We ran HSE06, on the structure from r²SCAN+U, of the electrons alone, at long wavelengths on CaNdNiTaO$_6$ [No. 4] and found that its optical birefringence is 0.031 and its n is 2.063.
When Gd$_2$GaAlO$_6$ [No. 14] is calculated with HSE06, of the electrons alone, at long wavelengths, the optical birefringence is 0.028 and the n is 2.003.
When Hf3ZrO8 [P-1] is calculated with r²SCAN, of the electrons alone, at long wavelengths, the optical birefringence is 0.087 and the n is 2.150.
We ran HSE06, of the electrons alone, at long wavelengths on MgZr$_2$O$_5$ [No. 63] and found that its optical birefringence is 0.070 and its n is 1.878.
When Gd2MgHfO6 [Ibca] is calculated with HSE06, on the structure from r²SCAN, of the electrons alone, at long wavelengths, the optical birefringence is 0.034 and the n is 1.910.
We ran r²SCAN, of the electrons alone, at long wavelengths on CeTh$_7$O$_{16}$ [No. 69] and found that its optical birefringence is 0.001 and its n is 2.197.
When Pb$_2$BeSi$_2$O$_7$ [No. 15] is calculated with r²SCAN, of the electrons alone, at long wavelengths, the optical birefringence is 0.074 and the n is 1.962.
We ran HSE06, of the electrons alone, at long wavelengths on Mg$_2$HfZrO$_6$ [No. 146] and found that its optical birefringence is 0.130 and its n is 1.897.